Relaxed structures from a DFT study of P on B's site at the As core of the 90° Shockley partial in BAs (F-43m)

They can include metastable forms and reference structures, such as a clean host or a free molecule. Learned potentials proposed many of the starting structures, and made any amorphous part.

The defect in the dipole's cell (As288B287P, charge +1, net moment 1 μB), relaxed in r2SCAN:
576
Lattice="16.5858 -16.6472 0.0114 18.557 16.6472 -0.0169 0 0 13.5337" pbc="T T T"
As 17.351 -14.205 0.017
B 19.258 -13.494 0.02
As 19.164 -11.423 0.013
B 15.265 -10.724 0.013
B 21.079 -10.703 0.009
As 9.278 -8.656 0.009
As 21.045 -8.65 0.007
As 15.217 -8.644 0.009
B 17.172 -7.96 0.01
As 17.181 -5.886 0.01
As 22.984 -5.92 0.003
B 24.931 -5.264 0.019
B 7.254 -5.168 0.007
B 13.266 -5.17 0.006
B 19.142 -5.204 0.007
As 24.952 -3.215 0.031
As 30.64 -3.218 -0.003
As 7.189 -3.076 0.001
As 13.34 -3.084 0.007
As 19.214 -3.131 0.007
B 21.182 -2.457 0
B 3.217 -2.43 0.022
B 15.353 -2.413 0.008
As 15.566 -0.339 0.022
B 0.997 0.354 0.029
B 17.549 0.352 0.004
As 17.779 2.424 0.009
As 6.497 2.488 0.004
As 12.061 2.554 0.023
B 25.732 3.003 0.011
B 19.765 3.118 0.005
B 13.996 3.179 0.009
As 25.833 5.127 0.023
As 14.072 5.229 0.009
As 19.879 5.193 0.006
B 16.015 5.905 0.006
B 21.862 5.876 0.008
As 10.251 7.978 -0.007
As 16.049 7.965 0.006
As 21.899 7.962 0.006
B 12.189 8.64 0.015
B 17.99 8.66 0.002
B 23.869 8.656 0.009
As 12.18 10.679 0.032
As 17.975 10.73 0
As 23.856 10.752 0.002
B 14.101 11.378 -0.002
B 19.912 11.431 0
As 19.84 13.507 -0.001
B 15.947 14.171 -0.009
B 26.897 -2.579 0.107
As 2.997 -0.339 0.062
B 6.745 0.393 0.075
B 11.602 0.571 0.295
As 27.172 -0.581 0.402
B 9.95 0.565 0.991
As 29.477 -0.524 1.545
As 9.328 2.541 1.525
B 10.28 -5.121 1.647
As 10.302 -3.003 1.588
B 7.368 5.968 1.641
As 14.451 -14.216 1.704
B 16.366 -13.496 1.711
As 16.254 -11.424 1.705
As 22.047 -11.397 1.691
B 12.318 -10.735 1.704
B 18.186 -10.729 1.704
As 18.143 -8.659 1.701
As 12.262 -8.631 1.696
As 23.934 -8.649 1.678
B 8.284 -7.958 1.707
B 20.082 -7.966 1.7
B 25.877 -8.003 1.695
B 14.235 -7.949 1.704
As 25.872 -5.975 1.705
As 14.237 -5.861 1.705
As 20.088 -5.906 1.7
As 8.288 -5.832 1.695
B 16.218 -5.188 1.704
B 22.033 -5.234 1.696
As 22.083 -3.177 1.698
As 4.245 -3.103 1.716
As 16.291 -3.11 1.707
B 29.697 -2.561 1.696
B 24.023 -2.53 1.714
B 6.199 -2.365 1.728
B 12.385 -2.352 1.681
B 18.278 -2.427 1.7
As 24.153 -0.471 1.685
As 18.467 -0.354 1.692
B 20.465 0.338 1.67
B 33.245 0.343 1.681
B 14.689 0.366 1.725
As 14.892 2.442 1.702
As 20.717 2.409 1.692
As 3.652 2.454 1.705
P 28.886 2.96 1.665
B 16.853 3.127 1.702
B 22.746 3.076 1.695
B 5.526 3.195 1.686
B 11.177 3.307 1.684
As 16.958 5.199 1.698
As 22.842 5.167 1.698
As 11.203 5.31 1.692
As 28.873 5.316 1.693
B 24.845 5.836 1.717
B 13.14 5.937 1.698
B 18.919 5.892 1.698
As 13.157 7.973 1.705
As 18.96 7.967 1.696
As 24.87 7.957 1.702
B 15.087 8.658 1.697
B 20.919 8.663 1.696
As 15.071 10.713 1.697
As 20.908 10.746 1.694
B 16.993 11.416 1.692
B 22.861 11.456 1.695
As 16.924 13.482 1.686
B 18.834 14.197 1.689
As 18.63 16.289 1.695
B 27.803 -5.314 1.754
As 27.793 -3.284 1.798
As 12.725 -0.282 1.767
B 3.97 0.375 1.766
As 26.341 2.195 1.792
As 6.037 -0.266 1.866
B 26.067 0.203 1.931
As 9.845 -0.236 3.026
B 8.353 3.278 3.247
B 9.404 -2.297 3.289
As 32.304 -0.391 3.346
B 30.274 0.287 3.33
As 8.333 5.3 3.312
As 17.354 -14.204 3.404
B 13.457 -13.507 3.407
B 19.258 -13.49 3.405
As 13.31 -11.429 3.404
As 19.163 -11.424 3.397
B 15.261 -10.731 3.397
B 21.08 -10.721 3.39
As 9.275 -8.66 3.402
As 15.216 -8.651 3.396
As 21.041 -8.666 3.389
B 17.171 -7.965 3.394
B 22.971 -7.984 3.377
B 11.256 -7.944 3.387
As 17.181 -5.89 3.394
As 22.968 -5.948 3.387
As 11.258 -5.825 3.369
B 24.909 -5.323 3.392
B 13.255 -5.155 3.398
B 19.14 -5.205 3.392
B 7.306 -5.108 3.397
As 24.913 -3.309 3.398
As 30.639 -3.203 3.404
As 13.307 -3.06 3.407
As 19.211 -3.134 3.391
As 7.296 -2.971 3.391
B 21.172 -2.454 3.388
B 3.199 -2.434 3.399
B 15.337 -2.406 3.404
As 21.32 -0.379 3.379
As 2.978 -0.342 3.414
As 15.546 -0.333 3.44
B 23.268 0.289 3.356
B 1.004 0.356 3.39
B 11.787 0.396 3.441
B 17.554 0.352 3.411
As 17.783 2.425 3.394
As 23.636 2.359 3.443
As 12.023 2.482 3.371
As 6.474 2.557 3.392
B 13.971 3.144 3.391
B 19.771 3.116 3.39
As 25.823 5.123 3.43
As 14.06 5.209 3.389
As 19.883 5.195 3.388
B 16.007 5.892 3.389
B 21.868 5.88 3.389
B 27.827 5.855 3.416
B 10.252 5.97 3.376
As 10.252 7.994 3.387
As 16.044 7.956 3.387
As 21.908 7.972 3.386
B 12.193 8.64 3.4
B 17.985 8.655 3.387
B 23.884 8.674 3.39
As 12.187 10.673 3.42
As 17.971 10.725 3.384
As 23.884 10.786 3.383
B 14.1 11.388 3.393
B 19.907 11.426 3.383
As 19.831 13.501 3.379
B 15.944 14.175 3.376
B 26.811 -2.598 3.507
As 30.117 2.356 3.509
B 25.703 3.003 3.518
B 6.926 0.562 3.692
As 26.479 -0.605 3.814
B 8.57 0.557 4.401
As 24.202 -0.574 4.937
As 9.19 2.522 4.925
As 10.29 -3.003 5.039
B 7.375 5.955 5.029
As 14.442 -14.216 5.105
B 16.362 -13.5 5.1
As 16.25 -11.427 5.093
As 22.044 -11.389 5.09
B 12.291 -10.741 5.089
B 18.183 -10.732 5.09
As 18.14 -8.662 5.087
As 23.938 -8.654 5.065
As 12.257 -8.647 5.079
B 8.281 -7.96 5.097
B 14.227 -7.955 5.085
B 20.079 -7.972 5.082
B 25.874 -7.988 5.088
As 25.871 -5.96 5.097
As 14.238 -5.869 5.083
As 20.085 -5.913 5.083
As 8.287 -5.839 5.086
B 27.805 -5.307 5.123
B 16.219 -5.192 5.085
B 22.028 -5.246 5.078
B 10.273 -5.122 5.066
As 22.07 -3.198 5.08
As 4.224 -3.122 5.084
As 16.298 -3.116 5.087
B 24.01 -2.587 5.077
B 29.656 -2.512 5.085
B 6.158 -2.369 5.081
B 18.284 -2.427 5.085
B 12.335 -2.346 5.12
As 18.477 -0.354 5.095
As 29.474 -0.421 5.057
B 20.452 0.344 5.079
B 33.238 0.345 5.05
B 3.849 0.371 5.119
B 14.571 0.373 5.146
As 14.877 2.441 5.091
As 20.696 2.416 5.095
As 3.648 2.46 5.087
B 16.848 3.123 5.084
B 22.698 3.097 5.108
B 28.949 3.098 5.111
B 5.53 3.214 5.09
B 11.127 3.178 5.058
As 11.175 5.237 5.062
As 16.956 5.197 5.082
As 22.832 5.18 5.088
As 28.886 5.184 5.087
B 13.118 5.902 5.08
B 18.919 5.888 5.081
B 24.837 5.858 5.103
As 13.145 7.952 5.087
As 18.96 7.964 5.078
As 24.865 7.966 5.086
B 15.082 8.641 5.078
B 20.918 8.656 5.079
As 15.072 10.696 5.076
As 20.903 10.738 5.074
B 16.991 11.416 5.075
B 22.854 11.443 5.074
As 16.926 13.487 5.071
B 18.84 14.198 5.071
As 18.643 16.29 5.061
As 27.79 -3.278 5.157
As 5.801 -0.287 5.171
As 12.493 -0.257 5.241
As 26.973 2.341 5.155
B 27.519 0.304 5.311
As 8.677 -0.266 6.404
As 11.271 -5.852 6.75
B 9.134 -2.328 6.664
As 21.414 -0.382 6.732
As 32.359 -0.377 6.747
B 23.467 0.303 6.705
B 30.413 0.302 6.715
As 23.735 2.371 6.748
B 8.351 3.257 6.658
As 8.325 5.283 6.715
As 17.351 -14.204 6.792
B 19.258 -13.493 6.79
As 13.296 -11.437 6.783
As 19.165 -11.422 6.782
B 15.249 -10.734 6.783
B 21.079 -10.702 6.777
As 9.281 -8.674 6.784
As 15.209 -8.652 6.779
As 21.045 -8.65 6.775
B 11.256 -7.96 6.768
B 17.167 -7.964 6.779
B 22.981 -7.965 6.76
As 17.18 -5.888 6.779
As 22.986 -5.918 6.771
B 24.932 -5.262 6.787
B 7.254 -5.168 6.777
B 13.263 -5.173 6.774
B 19.142 -5.203 6.776
As 24.959 -3.212 6.798
As 30.64 -3.226 6.761
As 7.189 -3.076 6.768
As 13.338 -3.086 6.775
As 19.217 -3.13 6.777
B 21.188 -2.452 6.769
B 3.216 -2.43 6.79
B 15.351 -2.414 6.777
As 2.996 -0.339 6.831
As 15.564 -0.34 6.791
B 0.996 0.355 6.799
B 6.745 0.393 6.842
B 17.546 0.351 6.774
As 17.775 2.424 6.781
As 30.004 2.376 6.791
As 6.499 2.488 6.77
As 12.06 2.554 6.789
B 25.815 3.017 6.802
B 19.759 3.119 6.782
B 31.95 3.133 6.774
B 13.994 3.18 6.776
As 25.843 5.134 6.782
As 14.072 5.229 6.775
As 19.878 5.194 6.776
B 10.251 5.947 6.751
B 16.014 5.906 6.772
B 21.863 5.878 6.779
B 27.835 5.85 6.773
As 10.251 7.977 6.76
As 16.048 7.966 6.772
As 21.899 7.963 6.774
B 12.189 8.638 6.781
B 17.989 8.661 6.77
B 23.869 8.655 6.778
As 12.18 10.676 6.798
As 17.974 10.731 6.768
As 23.856 10.752 6.769
B 14.102 11.373 6.762
B 19.912 11.432 6.767
As 19.839 13.508 6.767
B 15.941 14.178 6.757
B 26.901 -2.583 6.873
B 11.601 0.571 7.062
As 27.205 -0.588 7.17
B 9.95 0.565 7.758
As 29.487 -0.558 8.31
As 9.328 2.541 8.291
As 23.935 -8.65 8.445
B 10.279 -5.122 8.414
As 10.302 -3.004 8.355
B 12.383 -2.352 8.448
B 20.472 0.34 8.437
B 33.235 0.347 8.448
B 7.369 5.968 8.408
As 14.423 -14.213 8.471
B 16.35 -13.498 8.476
As 16.249 -11.426 8.472
As 22.048 -11.397 8.458
B 12.261 -10.778 8.471
B 18.183 -10.728 8.471
As 12.24 -8.667 8.464
As 18.143 -8.658 8.468
B 8.287 -7.961 8.475
B 14.216 -7.966 8.471
B 20.084 -7.962 8.466
B 25.876 -8.004 8.462
As 25.872 -5.976 8.472
As 14.23 -5.872 8.472
As 20.095 -5.898 8.467
As 8.289 -5.835 8.462
B 27.802 -5.32 8.521
B 16.213 -5.193 8.471
B 22.044 -5.22 8.463
As 22.106 -3.154 8.465
As 4.245 -3.104 8.483
As 16.29 -3.113 8.475
B 29.699 -2.582 8.462
B 24.059 -2.494 8.482
B 6.199 -2.365 8.494
B 18.278 -2.427 8.467
As 18.47 -0.354 8.459
As 24.228 -0.41 8.451
As 12.724 -0.282 8.534
B 3.972 0.375 8.533
B 14.687 0.366 8.492
As 26.731 2.313 8.543
As 14.889 2.442 8.47
As 20.729 2.41 8.459
As 3.657 2.455 8.471
B 28.865 2.988 8.465
B 16.847 3.128 8.469
B 22.769 3.075 8.462
B 5.53 3.196 8.452
B 11.177 3.307 8.451
As 28.83 5.124 8.46
As 16.956 5.2 8.465
As 22.851 5.166 8.465
As 11.203 5.31 8.459
B 24.854 5.834 8.484
B 13.139 5.937 8.465
B 18.918 5.893 8.465
As 13.157 7.973 8.472
As 18.96 7.968 8.463
As 24.874 7.955 8.469
B 15.087 8.658 8.464
B 20.918 8.664 8.463
As 15.071 10.712 8.463
As 20.907 10.746 8.461
B 16.991 11.419 8.459
B 22.861 11.456 8.462
As 16.919 13.486 8.452
B 18.83 14.199 8.456
As 18.622 16.29 8.462
As 27.795 -3.293 8.564
As 6.037 -0.266 8.633
B 26.187 0.284 8.701
As 9.844 -0.237 9.793
B 8.354 3.278 10.014
B 22.973 -7.981 10.142
As 11.257 -5.83 10.133
B 9.403 -2.297 10.055
As 21.339 -0.373 10.139
As 32.284 -0.384 10.108
B 23.294 0.302 10.114
B 30.238 0.307 10.079
As 29.976 2.383 10.121
As 12.022 2.483 10.138
B 19.77 3.116 10.149
B 31.942 3.122 10.136
As 8.334 5.299 10.079
B 10.252 5.97 10.143
As 23.884 10.785 10.15
B 19.906 11.427 10.15
As 19.83 13.501 10.145
B 15.938 14.18 10.142
As 17.359 -14.203 10.159
B 19.263 -13.489 10.166
As 13.293 -11.444 10.157
As 19.164 -11.423 10.161
B 15.248 -10.739 10.161
B 21.081 -10.719 10.156
As 9.279 -8.677 10.162
As 15.21 -8.657 10.159
As 21.043 -8.664 10.155
B 17.167 -7.967 10.159
B 11.251 -7.949 10.15
As 17.181 -5.892 10.159
As 22.972 -5.943 10.153
B 24.913 -5.318 10.158
B 13.252 -5.157 10.163
B 19.142 -5.203 10.157
B 7.305 -5.108 10.162
As 24.923 -3.3 10.164
As 30.639 -3.21 10.172
As 13.306 -3.062 10.172
As 19.217 -3.132 10.156
As 7.296 -2.972 10.157
B 3.199 -2.434 10.165
B 15.335 -2.407 10.17
B 21.18 -2.448 10.153
As 2.978 -0.342 10.179
As 15.545 -0.333 10.206
B 1.004 0.356 10.153
B 11.786 0.397 10.208
B 17.552 0.353 10.174
As 17.782 2.425 10.157
As 23.701 2.361 10.184
As 6.476 2.557 10.159
B 25.81 3.011 10.247
B 13.969 3.144 10.159
As 25.84 5.128 10.202
As 14.059 5.21 10.156
As 19.884 5.195 10.153
B 27.836 5.842 10.159
B 16.006 5.893 10.156
B 21.871 5.88 10.153
As 10.252 7.993 10.154
As 16.043 7.957 10.155
As 21.909 7.972 10.152
B 12.193 8.639 10.168
B 17.985 8.655 10.154
B 23.885 8.673 10.156
As 12.186 10.671 10.188
As 17.97 10.726 10.15
B 14.1 11.383 10.162
B 26.821 -2.593 10.272
B 6.927 0.562 10.459
As 26.509 -0.591 10.572
B 8.57 0.557 11.168
As 24.212 -0.568 11.702
As 9.19 2.522 11.693
As 14.454 -14.215 11.824
B 16.371 -13.5 11.845
B 12.294 -10.74 11.848
As 23.938 -8.653 11.831
As 12.259 -8.646 11.841
B 8.282 -7.96 11.849
B 14.228 -7.954 11.849
B 20.08 -7.971 11.847
As 14.239 -5.868 11.848
As 20.086 -5.912 11.849
As 8.287 -5.838 11.85
B 16.219 -5.192 11.85
B 22.029 -5.243 11.843
B 10.273 -5.122 11.83
As 22.073 -3.195 11.844
As 4.224 -3.122 11.85
As 10.29 -3.003 11.805
B 24.015 -2.581 11.841
B 6.158 -2.369 11.847
B 18.285 -2.427 11.848
As 29.471 -0.423 11.812
B 20.455 0.344 11.835
B 33.237 0.343 11.808
As 20.701 2.415 11.843
B 16.848 3.123 11.849
B 22.707 3.095 11.837
B 28.962 3.097 11.836
B 11.127 3.178 11.826
As 11.175 5.237 11.83
As 16.956 5.197 11.848
As 28.89 5.184 11.842
B 13.118 5.902 11.848
B 18.92 5.888 11.845
B 7.375 5.955 11.796
As 18.96 7.963 11.844
B 15.081 8.641 11.847
B 20.918 8.656 11.844
As 15.071 10.696 11.845
As 20.903 10.738 11.84
B 16.991 11.415 11.841
B 22.854 11.443 11.84
As 16.926 13.486 11.834
B 18.84 14.198 11.837
As 18.643 16.289 11.823
As 16.252 -11.427 11.851
As 22.044 -11.389 11.856
B 18.185 -10.731 11.853
As 18.141 -8.661 11.851
B 25.874 -7.988 11.854
As 25.871 -5.959 11.863
B 27.805 -5.306 11.891
As 27.79 -3.275 11.927
As 16.299 -3.116 11.851
B 29.656 -2.512 11.852
B 12.335 -2.346 11.885
As 18.479 -0.353 11.856
As 5.801 -0.287 11.937
B 3.85 0.371 11.884
B 14.571 0.373 11.911
As 26.984 2.344 11.945
As 14.877 2.441 11.857
As 3.649 2.46 11.851
B 5.53 3.214 11.855
As 22.835 5.178 11.85
B 24.839 5.855 11.867
As 13.145 7.952 11.855
As 24.866 7.965 11.853
As 12.493 -0.257 12.007
B 27.522 0.306 12.091
As 8.676 -0.266 13.171
B 9.134 -2.328 13.43
As 30.185 2.348 13.382
B 8.35 3.257 13.426
B 13.49 -13.493 13.526
As 13.319 -11.421 13.535
B 11.262 -7.954 13.53
B 22.98 -7.966 13.526
As 11.272 -5.846 13.514
As 21.4 -0.387 13.494
As 32.378 -0.389 13.511
B 23.444 0.29 13.469
B 30.437 0.277 13.463
As 23.684 2.364 13.495
As 8.325 5.284 13.482
B 10.251 5.948 13.518
B 27.83 5.864 13.514
